Calculated properties

| Crystal | Symmetry | System | Theory | Remark | ¹⁸¹Ta anisotropic hyperfine parameter b (A∥ = a + 2b) [MHz] |
|---|---|---|---|---|---|
| monoclinic zirconia | P2₁/c, #14 | pair made of hafnium substituting for zirconium and tantalum substituting for zirconium, charge 0, spin 1/2, about C1 symmetry, nucleus: Ta with 7 O at 2.01 to 2.24 Å, part of the defect and with the most spin | PBEsol on HSE06 geometries | transition-metal guests' couplings missed their lab check; the orbital term is left out, and may be large; the isotropic part lacks core polarization | 58.4 |
| HfO₂ (hafnium oxide) | Pca2₁, #29 | pair made of tantalum substituting for hafnium and a hydrogen interstitial, charge -3, spin 1/2, about C1 symmetry, nucleus: Ta with 1 H at 1.79 Å and 6 O at 2.11 to 2.35 Å, part of the defect and with the most spin | HSE06 | transition-metal guests' couplings missed their lab check; the electron may be partly the host's own; the orbital term is left out, and may be large; the isotropic part lacks core polarization; in a test radical the isotropic part was over 25% off the all-electron value | 49.0 |